First-principles data

- Ce-substituted Pca2₁ Hf0.5Zr0.5O2, 12.5% of cation sites, clamped to the polar phase's (111) plane at +2% biaxial strain, in its own lowest orientation, one quasi-random Hf14Zr14Ce4O64 cell: r2SCAN (remark: not checked against measurements) shortest edge length of the pseudo-cubic unit cell 5.150 Å, intermediate-length cell edge in the pseudocubic setting 5.172 Å, longest pseudocubic lattice parameter 5.351 Å
- interstitial H in amorphous In-Ga-Zn oxide (In:Ga:Zn = 1:1:2), mean over samples: HSE06 + transition-state theory with r2SCAN prefactors (remark: a learned potential made the glass; the activation energy is too high, to judge by measurements) log10 D (cm²/s) at 100 °C, EF at the CBM, with trapping in charge state -1 -17.4, log10 D (cm²/s) at 200 °C, EF at the CBM, with trapping in charge state -1 -14.0
- amorphous indium gallium zinc oxide with an atomic ratio of In:Ga:Zn = 3:1:2, In atom (bonded to 5 O; 3.97 Å from the defect) at an O vacancy holding two H (charge 0; as two H on metals; the missing O was bonded to 4 In; nearest metals In at 2.1 Å, In at 2.2 Å, In at 2.5 Å, In at 2.5 Å and Ga at 3.6 Å): LAK on r2SCAN geometries (remark: such values missed their lab check, which had only other elements; a learned potential made the glass) C_Q(¹¹⁵In) -208 MHz
- α-Al2O3 in R-3c, As on O's site, net spin 0 μB at charge +5 and 1 μB at charge +4: DD-r2SCAN (remark: it has rearranged away from the named sites; an unsure charge correction) (+5/+4) defect level above the top of the valence band 3.05 eV, (+5/+4) defect level below the bottom of the conduction band 7.10 eV
- monoclinic HfO2(001) on amorphous SiO2, O atom (bonded to 1 Si at 1.62 Å and 2 Hf at 2.08 to 2.48 Å; 2.8 Å from the defect's centre; 0.2 Å into the monoclinic HfO2 from the interface) at an O vacancy (charge 0; 0.6 Å into the amorphous SiO2 from the interface) in a stack: HSE06 ΔSCF (remark: atoms' shifts narrowly missed their lab check; one small model of the interface) O 1s BE shift vs. the mean BE inside defect-free m-HfO2 0.41 eV
- second transition state in the aqueous cleavage of the Si-O bond of Si(NH2)3-OSiH3 (a cluster model of silicon oxynitride) by HF with HCl, 3 further explicit waters, etchant at 1 mol/L, its parts already together, associative path; at this point: Si-O forms: ωB97M-V/SMD//B3LYP-D4 WBI of the Si–O bond to the leaving group 0.68, IAO charge on the central Si atom 1.83 e, IAO partial charge of the leaving oxygen atom -1.01 e, Si-O Wiberg bond order (forming bond) 0.11
- GeS2 (amorphous), one HCl molecule, at one cell's lowest site, centred 3.18 Å from the nearest atom of the undisturbed glass, closest contact H to S 2.30 Å, at rest: r2SCAN+rVV10 (remark: a learned potential made the glass; for the intact gas, which may also react with the glass) largest harmonic wavenumber of the guest species with the host immobilized 2550 1/cm, 2nd highest guest harmonic frequency in the frozen-host approximation 450 1/cm, 3rd highest harmonic frequency of the guest (host atoms fixed) 350 1/cm, 4th largest harmonic wavenumber of the guest species with the host immobilized 100 1/cm, 5th largest harmonic wavenumber of the guest species with the host immobilized 80 1/cm, 6th largest harmonic wavenumber of the guest species with the host immobilized 70 1/cm
- Mo3Si in Pm-3n, cubic, free-standing (100) slab, 0.18 nm thick,, 1 atomic layer, both faces Mo/Si-terminated: r2SCAN (remark: partly reconstructed from the ideal cut; magnetic here, unlike the bulk, perhaps spuriously; functionals differ widely on its moments) largest atomic moment, m_max 1.40 Bohr magnetons, minimum atomic magnetic moment m_min (negative when opposite to the largest moment) -1.40 Bohr magnetons, summed site magnetic moments Σm_i per 3-atom cell 0.00 Bohr magnetons
- amorphous indium gallium zinc oxide with an atomic ratio of In:Ga:Zn = 3:2:1, O atom (bonded to 1 In and 2 Ga; 2.62 Å from the defect) at an O vacancy with one H 2.9 Å away (charge -1; as H on metal; the missing O was bonded to 1 In, 1 Ga and 2 Zn; the metals nearest to the vacant site are Ga at 1.7 Å, In at 1.9 Å, Zn at 2.2 Å, Zn at 2.3 Å and In at 3.6 Å): HSE06 on r2SCAN geometries (remark: such values missed their lab check; a learned potential made the glass; it may ionize in a larger cell; metals trap two of the electrons, and in HSE06 such forms are almost never as stable as charge +1; the sign means little, as η is near 1) C_Q(¹⁷O) 4.56 MHz
- ScAl7N8 in Cm, monoclinic, cadmium substituting for aluminum, an ordered alloy, on the 2a site with 4 N neighbours at a mean 1.91 Å, with the pure elements as reservoirs: r2SCAN with HSE06 band edges (remark: not converged with the cell's size; not checked against measurements) formation energy with the Fermi level at midgap 4.45 eV, favored charge state for the Fermi level at the gap center -1 e
- Pt2Al3 in P-3m1, N at a vacancy of Pt near Pt on Al's site, replacing one 2d Al atom: PBEsol (remark: not checked against measurements; a lower pair with a displaced host atom isn't counted) formation energy relative to the most stable N site in the extreme Pt-rich limit, where a native defect has zero formation energy 0.53 eV, formation energy relative to the most stable N site in the extreme Al-rich limit, where a native defect has zero formation energy 3.74 eV, E_f − E_f,min for N sites at mid-range chemical potentials 1.86 eV
- tetragonal BaTiO3 in P4mm, Au on Ba's site: HSE06 (remark: the perfect host is probably unstable at 0 K; a further charge may be stable) q_max (stable charge states) 1 e, lowest stable charge state -1 e